DFT results

formula; space group; case; method; result
tin selenide SnSe₂; -; 2D sheet, +2% equibiaxial in-plane strain; PBEsol+D3(BJ); CBM depth below vacuum 5.46 eV
rhombohedral bismuth ruthenium oxide BiRuO₃; R3c, no. 161; biaxially strained by -3% in the (0001) plane; DFT-PBEsol; V/N 11.6 Å³ per atom